DFT results

compound & symmetry & theory & result \\
\hline
Sc$_6$As$_5$P & C2/m, #12 & r²SCAN & elastic constant C$_{44}$ 73.9 GPa; elastic constant C$_{55}$ 73.5 GPa; elastic constant C$_{66}$ 61.8 GPa; elastic constant C$_{15}$ -16.6 GPa; elastic constant C$_{25}$ 16.8 GPa; elastic constant C$_{35}$ 0.1 GPa \\
K3LiPb3O8 & R-3m & HSE06 & calculated smallest direct gap 2.45 eV; calculated SOC-corrected band gap 2.35 eV; calculated minimum direct band gap with spin-orbit coupling 2.45 eV \\